First-principles data

formula & symmetry & theory & result \\
\hline
orthorhombic Sc6MgZn5 & Immm & r2SCAN meta-GGA & number of 3d electrons per scandium atom in filled states 2.1; band center ε_3d − EF of occupied Sc states -1.44 eV; number of 3d electrons per zinc atom in filled states 9.9; band center ε_3d − EF of occupied Zn states -7.16 eV \\
Ti3Zn3C & Fd-3m & r2SCAN meta-GGA & Bader volume averaged over Ti sites 10.7 Å^3; Bader volume averaged over Zn sites 16.3 Å^3; Bader volume averaged over C sites 14.1 Å^3 \\
Ba6Pt2S & R-3 & r2SCAN meta-GGA & shear elastic modulus 7.6 GPa; elastic modulus 19.7 GPa; Poisson's ratio 0.29; ρ 4.93 g/cm^3; bulk modulus 15.8 GPa; universal elastic anisotropy (AU) 0.87 \\
rhombohedral Zr2VMn3 & R-3m & r2SCAN meta-GGA & density of states at the Fermi level 0.50 per eV per atom \\
orthorhombic Cu4Au3Al & Immm & r2SCAN meta-GGA & Im ε_inter at ħω = 0.5 eV 141; Im ε_inter at ħω = 0.75 eV 87; Im ε_inter at ħω = 1 eV 44; Im ε_inter at ħω = 1.25 eV 19; Im ε_inter at ħω = 1.5 eV 9.9; Im ε_inter at ħω = 2 eV 6.2 \\
tetragonal SrS2 & I4/mcm & r2SCAN meta-GGA & atomic volume 24.0 Å3/atom \\
triclinic C9H20Cl2O4Ti & P-1 & r2SCAN+rVV10 & E_above_hull 107 meV/atom; cohesive energy of the solid 4.32 eV per atom; ρ 1.55 g/cm^3 \\
Mg3Pd2Zn2Ga4 & P-3m1 & r2SCAN meta-GGA & number of 4p electrons per gallium atom in filled states 2.9; band center ε_4p − EF of occupied Ga states -2.96 eV \\